{"formula": "(001)-oriented monoclinic HfO₂ on amorphous SiO₂", "case": "O atom (bonded to 1 Si at 1.62 Å and 1 Hf at 1.97 Å with an angle of 105°; 3.2 Å from the defect's centre; 0.4 Å into the amorphous SiO2 from the interface) at an O vacancy with 2 Al in place of 2 Hf beside it (charge -2; 1.3 Å into the monoclinic HfO2 from the interface) in a stack", "xc": "HSE06 ΔSCF", "remark": "atoms' shifts narrowly missed their lab check; one small model of the interface; includes a wider rearrangement of the stack; includes this model's interface dipole", "core-level O 1s binding-energy shift (relative to the mean line inside the monoclinic HfO2 without the defect) [eV]": -1.22}
{"formula": "Si₀.₅Ge₀.₅(100) surface with OH bound to the Si atom and H to the Ge atom of each dimer, on alternating sides of the row", "case": "O atom (bonded to Ru, and to Si of the surface; one of 2 alike) of intact adsorbed RuO4, surface concentration Γ = 0.82 nm⁻²", "xc": "PBEsol ΔSCF on r²SCAN+rVV10 geometries", "remark": "not checked against measurements; one random arrangement of the alloy; at best metastable, as a reacted form is lower; a bond of the surface opens; less sure, as electrons probably drifted into a level that the hole pulls down", "core-level O 1s binding-energy shift (relative to O bonded to Ru in gaseous RuO4) [eV]": -4.38}
{"formula": "amorphous Ga-Zn mixed oxide with a molar Ga-to-Zn ratio of 1:1", "case": "O atom (of a hydroxyl; neighbours Ga at 1.98 Å (which has 5 O), Zn at 2.08 Å (5 O), Zn at 2.25 Å (5 O); H at 0.983 Å; 0.98 Å from the defect) at interstitial H (charge +1; as a hydroxyl; nearest metals Zn at 2.5 Å, Ga at 2.5 Å, Zn at 2.5 Å, Zn at 2.6 Å and Ga at 2.8 Å)", "xc": "r²SCAN ΔSCF", "remark": "a learned potential made the glass; includes a lasting rearrangement of the glass; without the cell's charged background, about 0.2 eV higher per unit of positive charge", "core-level O 1s binding-energy shift (relative to its element's mean in the defect-free film) [eV]": 1.41}
{"formula": "amorphous In-Zn mixed oxide with a molar In-to-Zn ratio of 1:1", "case": "O atom (neighbours Zn at 2.11 Å (which has 4 O), In at 2.14 Å (6 O), In at 2.23 Å (5 O), In at 2.26 Å (5 O)), melt-quench model no. 7, without defects", "xc": "HSE06 ΔSCF on r²SCAN geometries", "remark": "not checked against measurements; a learned potential made the glass", "core-level O 1s binding-energy shift (relative to its element's mean in the defect-free film) [eV]": 0.28}
{"formula": "monoclinic zirconia", "case": "complex formed by a Sr dopant on a Zr site and a C dopant on an O site, charge +2, on the O site with 3 Zr at 2.05 to 2.16 Å, atom: O with 1 C at 1.31 Å, 2 Zr at 2.16 to 2.35 Å and 1 Sr at 2.40 Å, 1.3 Å from the defect", "xc": "r²SCAN ΔSCF", "remark": "such values missed their lab check", "core-level O 1s binding-energy shift (relative to the same site in the perfect crystal) [eV]": 3.25, "core-level O 1s binding-energy shift (relative to the mean over O's sites in the perfect crystal) [eV]": 3.02, "initial-state part of the O 1s shift (relative to the same site in the perfect crystal) [eV]": 2.66, "final-state (screening) part of the O 1s shift (relative to the same site in the perfect crystal) [eV]": 0.59}
{"formula": "amorphous In-Zn mixed oxide with a molar In-to-Zn ratio of 2:1", "case": "O atom (neighbours In at 2.06 Å (which has 5 O), In at 2.17 Å (6 O), In at 2.20 Å (5 O), In at 2.27 Å (5 O); 2.39 Å from the defect) at an O vacancy holding one H (charge +1; as H on metal; the missing O was bonded to 4 In; nearest metals In at 1.9 Å, In at 2.1 Å, In at 2.4 Å, In at 2.6 Å and In at 3.3 Å)", "xc": "r²SCAN ΔSCF", "remark": "not checked against measurements; a learned potential made the glass; without the cell's charged background, about 0.2 eV higher per unit of positive charge", "core-level O 1s binding-energy shift (relative to its element's mean in the defect-free film) [eV]": 0.33}
{"formula": "interface model of orthorhombic Hf₀.₅Zr₀.₅O₂(100) on a-SiO₂", "case": "O atom (bonded to 2 Zr at 2.06 to 2.22 Å and 2 Hf at 2.11 to 2.38 Å; 2.7 Å from the defect's centre; 2.9 Å into the orthorhombic Hf0.5Zr0.5O2 from the interface) at an O vacancy (charge +2; 4.5 Å into the orthorhombic Hf0.5Zr0.5O2 from the interface) in a stack", "xc": "PBEsol ΔSCF on HSE06 geometries", "remark": "atoms' shifts narrowly missed their lab check; one small model of the interface; the alloy is an ordered stand-in", "core-level O 1s binding-energy shift (relative to the same atom without the defect) [eV]": 0.51, "initial-state part of the O 1s shift (relative to the same atom without the defect) [eV]": 0.53, "final-state (screening) part of the O 1s shift (relative to the same atom without the defect) [eV]": -0.02}
{"formula": "amorphous mixed oxide of indium, gallium and zinc in the atomic proportions 1:3:6", "case": "O atom (of a hydroxyl; neighbours Ga at 1.88 Å (which has 4 O), Zn at 2.03 Å (4 O); H at 0.985 Å; 0.99 Å from the defect) at interstitial H (charge -1; as a hydroxyl; nearest metals Zn at 2.2 Å, Zn at 2.4 Å, Ga at 2.4 Å, Zn at 2.7 Å and Zn at 2.8 Å)", "xc": "r²SCAN ΔSCF", "remark": "a learned potential made the glass; metals trap two of the electrons, and in HSE06 such forms are almost never as stable as charge +1; includes a lasting rearrangement of the glass; without the cell's charged background, about 0.2 eV higher per unit of positive charge", "core-level O 1s binding-energy shift (relative to its element's mean in the defect-free film) [eV]": 1.69}
{"formula": "nitrided SiO₂ film on the Si(001) substrate", "case": "O atom (bonded to 2 Si at 1.63 to 1.64 Å with an angle of 152°; 1.6 Å from the defect's centre; 5.5 Å into the amorphous SiO2 from the other interface) at a Si dangling bond (backed by three O) (charge 0; spin moment 1 μB; 5.9 Å into the amorphous SiO2 from the interface) in a stack", "xc": "HSE06 ΔSCF", "remark": "atoms' shifts narrowly missed their lab check; one small model of the interface; the mean of any spin-split line", "core-level O 1s binding-energy shift (relative to the mean line inside the amorphous SiO2 without the defect) [eV]": -0.17}
{"formula": "amorphous SiO2 on amorphous InGaZnO4", "case": "O atom (bonded to 1 H at 0.97 Å, 1 Zn at 2.11 Å and 2 In at 2.20 to 2.42 Å; bonded to the added H; 2.0 Å into the amorphous InGaZnO4 from the interface) at an O vacancy with added H and F (charge +2; 2.9 Å into the amorphous InGaZnO4 from the interface) in a stack", "xc": "PBEsol ΔSCF on HSE06 geometries", "remark": "atoms' shifts narrowly missed their lab check; one small model of the interface; includes a wider rearrangement of the stack", "core-level O 1s binding-energy shift (relative to the same atom without the defect) [eV]": 1.71, "initial-state part of the O 1s shift (relative to the same atom without the defect) [eV]": 1.19, "final-state (screening) part of the O 1s shift (relative to the same atom without the defect) [eV]": 0.52}
{"formula": "bare Co(0001)", "case": "O atom (in C5MoO5; bonded to C; one of 3 alike) of the adsorbed product of the step Mo(CO)6 → Mo(CO)5* + CO*, coverage 1.19 per nm²", "xc": "PBEsol ΔSCF on r²SCAN+rVV10 geometries", "remark": "not checked against measurements; the product may have lower forms", "core-level O 1s binding-energy shift (relative to O bonded to C in gaseous hexacarbonylmolybdenum, after adding the adsorbate-free surface's work function) [eV]": -2.35}
{"formula": "SiO2 on GaN(1-100)", "case": "O atom (bonded to 1 Si at 1.60 Å and 1 Ga at 1.84 Å with an angle of 124°; 3.5 Å from the defect's centre; 0.7 Å into the amorphous SiO2 from the interface) at an N vacancy with added 2 H (charge 0; spin moment 1 μB; 0.3 Å into the amorphous SiO2 from the interface) in a stack", "xc": "r²SCAN ΔSCF on HSE06 geometries", "remark": "atoms' shifts narrowly missed their lab check; one small model of the interface; the mean of any spin-split line; atoms move off their sites; a lower structure may be missing", "core-level O 1s binding-energy shift (relative to the same atom without the defect) [eV]": -0.03}
{"formula": "amorphous mixed oxide of indium, gallium and zinc in the atomic proportions 5:1:3", "case": "O atom (of a hydroxyl; neighbours In at 2.24 Å (which has 5 O), In at 2.25 Å (6 O), In at 2.26 Å (5 O); H at 1.023 Å; 1.02 Å from the defect) at an O vacancy holding two H (charge +2; as one H on metal and a hydroxyl; the missing O was bonded to 2 In and 2 Zn; nearest metals In at 1.9 Å, Zn at 2.1 Å, Zn at 2.2 Å, In at 2.6 Å and Zn at 3.7 Å)", "xc": "r²SCAN ΔSCF", "remark": "a learned potential made the glass; without the cell's charged background, about 0.2 eV higher per unit of positive charge", "core-level O 1s binding-energy shift (relative to its element's mean in the defect-free film) [eV]": 1.10}
{"formula": "monoclinic hafnium oxide", "sg": "P2₁/c, #14", "case": "complex formed by N in an interstitial position and a Ta dopant on a Hf site, charge 0, on the O site with 3 Hf at 2.04 to 2.14 Å, atom: O with 1 N at 1.49 Å, 1 Ta at 2.02 Å and 2 Hf at 2.18 to 2.67 Å, part of the defect", "xc": "r²SCAN ΔSCF", "remark": "such values missed their lab check", "core-level O 1s binding-energy shift (relative to the mean over O's sites in the perfect crystal) [eV]": 1.38, "initial-state part of the O 1s shift (relative to the mean over O's sites in the perfect crystal) [eV]": 1.54, "final-state (screening) part of the O 1s shift (relative to the mean over O's sites in the perfect crystal) [eV]": -0.16}
{"formula": "amorphous Ga-Zn mixed oxide with a molar Ga-to-Zn ratio of 5:1", "case": "O atom (neighbours Ga at 1.88 Å (which has 5 O), Ga at 1.90 Å (4 O), Ga at 1.98 Å (6 O), Zn at 2.48 Å (4 O); 2.59 Å from the defect) at interstitial H (charge -1; as H on metal; nearest metals Zn at 1.7 Å, Ga at 1.7 Å, Zn at 2.5 Å, Ga at 2.9 Å and Ga at 3.1 Å)", "xc": "r²SCAN ΔSCF", "remark": "not checked against measurements; a learned potential made the glass; usually not the lowest form at this charge; without the cell's charged background, about 0.2 eV higher per unit of positive charge", "core-level O 1s binding-energy shift (relative to its element's mean in the defect-free film) [eV]": -1.08}
{"formula": "cubic yttrium oxide", "case": "complex formed by a Hf dopant on an Y site and a Ca dopant on an Y site, charge 0, on the Y site with 6 O at 2.25 to 2.33 Å and the Y site with 6 O at 2.28 Å, atom: O with 1 Hf at 2.05 Å, 2 Y at 2.28 to 2.37 Å and 1 Ca at 2.46 Å, 2.1 Å from the defect", "xc": "r²SCAN ΔSCF", "remark": "such values missed their lab check", "core-level O 1s binding-energy shift (relative to the perfect crystal) [eV]": 0.17, "initial-state part of the O 1s shift (relative to the perfect crystal) [eV]": 0.17, "final-state (screening) part of the O 1s shift (relative to the perfect crystal) [eV]": 0.00}
{"formula": "amorphous Al₂O₃ with an amorphous ZrO₂ overlayer", "case": "O atom (bonded to 3 Zr at 2.09 to 2.21 Å; 2.5 Å from the defect's centre; 2.7 Å into the amorphous ZrO2 from the interface) at an O vacancy (charge -2; 4.2 Å into the amorphous ZrO2 from the interface) in a stack", "xc": "PBEsol ΔSCF on HSE06 geometries", "remark": "atoms' shifts narrowly missed their lab check; one small model of the interface", "core-level O 1s binding-energy shift (relative to the same atom without the defect) [eV]": -0.35, "initial-state part of the O 1s shift (relative to the same atom without the defect) [eV]": -0.15, "final-state (screening) part of the O 1s shift (relative to the same atom without the defect) [eV]": -0.20}
{"formula": "beta-Ga2O3", "sg": "C2/m", "case": "Al on Ga's site next to Zn on Ga's site, charge -1, on the Ga site with 6 O at 1.94 to 2.07 Å, atom: O with 1 Ga at 1.81 Å, 1 Al at 1.84 Å and 1 Zn at 2.03 Å, 1.8 Å from the defect", "xc": "PBEsol ΔSCF on r²SCAN geometries", "remark": "such values missed their lab check", "core-level O 1s binding-energy shift (relative to the same site in the perfect crystal) [eV]": -0.84, "core-level O 1s binding-energy shift (relative to the mean over O's sites in the perfect crystal) [eV]": -1.06}
{"formula": "amorphous In-Ga mixed oxide with a molar In-to-Ga ratio of 1:2", "case": "O atom (of those within 4 Å) whose 1s level changes most at interstitial H (charge -1)", "xc": "r²SCAN ΔSCF", "remark": "not checked against measurements; a learned potential made the glass; without the cell's charged background, about 0.2 eV higher per unit of positive charge; some sites include a lasting rearrangement of the glass; most sites probably have a lower form", "core-level O 1s binding-energy shift (relative to its element's mean in the defect-free film, mean over the 13 sites where it's bonded to 1 In and 2 Ga) [eV]": -0.29}
{"formula": "hydroxylated hexagonal La2O3(0001), with 10.0 OH per nm²", "case": "O atom (bonded to C; accepting 3 H bonds from O) of intact adsorbed hexafluoroacetylacetone (enol), coverage 0.83 per nm²", "xc": "r²SCAN ΔSCF on r²SCAN+rVV10 geometries", "remark": "its lab check passed, but had no case like this; one of several forms of this termination; the surface is metastable, as it has a lower form; the substrate's O line converged slowly; a bond of the surface opens; a little less sure, as it converged slowly", "core-level O 1s binding-energy shift (relative to the substrate's own line) [eV]": 2.60, "final-state (screening) part of the O 1s shift (relative to the substrate's own line) [eV]": 1.30}
{"formula": "a-Ta₂O₅ between two TiN(001) contacts (5.2 extra O/nm²)", "case": "O atom (bonded to 1 Ti at 1.84 Å and 1 Ta at 1.92 Å with an angle of 153°; 3.5 Å from the defect's centre; 2.0 Å into the amorphous Ta2O5 from the electrode's outer plane) at interstitial H (2.4 Å into the amorphous Ta2O5 from the electrode's outer plane) in a stack", "xc": "PBEsol ΔSCF on r²SCAN geometries", "remark": "atoms' shifts narrowly missed their lab check; one small model of the interface", "core-level O 1s binding-energy shift (relative to the same atom without the defect) [eV]": 0.32, "initial-state part of the O 1s shift (relative to the same atom without the defect) [eV]": 0.21, "final-state (screening) part of the O 1s shift (relative to the same atom without the defect) [eV]": 0.11}
{"formula": "α-Al2O3", "sg": "R-3c", "case": "La on Al's site next to interstitial O, charge -2, atom: O with 4 Al at 1.86 to 1.90 Å and 4 O at 2.19 to 2.40 Å, part of the defect", "xc": "PBEsol ΔSCF on r²SCAN geometries", "remark": "such values missed their lab check", "core-level O 1s binding-energy shift (relative to the perfect crystal) [eV]": -2.02}
{"formula": "amorphous In-Zn mixed oxide with a molar In-to-Zn ratio of 5:1", "case": "O atom (neighbours In at 2.08 Å (which has 6 O), In at 2.17 Å (6 O), In at 2.28 Å (5 O), In at 2.29 Å (6 O)), melt-quench model no. 7, without defects", "xc": "LAK ΔSCF on r²SCAN geometries", "remark": "not checked against measurements; a learned potential made the glass", "core-level O 1s binding-energy shift (relative to its element's mean in the defect-free film) [eV]": 0.14}
{"formula": "amorphous mixed oxide of indium, gallium and zinc in the atomic proportions 3:1:1", "case": "O atom (neighbours Zn at 1.90 Å (which has 4 O), In at 2.15 Å (5 O), Zn at 2.17 Å (4 O), In at 2.20 Å (5 O); 2.13 Å from the defect) at an O vacancy holding one H (charge +1; as H on metal; the missing O was bonded to 2 In and 2 Zn; nearest metals Zn at 1.5 Å, In at 2.2 Å, In at 2.3 Å, Zn at 2.3 Å and Zn at 3.4 Å)", "xc": "HSE06 ΔSCF on r²SCAN geometries", "remark": "not checked against measurements; a learned potential made the glass; without the cell's charged background, about 0.2 eV higher per unit of positive charge", "core-level O 1s binding-energy shift (relative to its element's mean in the defect-free film) [eV]": -0.69}